Computed values

When PtMgSe2 (C2/m) is calculated with GGA-PBE, the ⟨d⟩ from the Mg site to its 2 NNs is 2.820 Å. We ran GGA-PBEsol on Li4MgGeO4 (C2/m) and found that its ⟨d⟩ from the Mg site to its 2 NNs is 1.991 Å.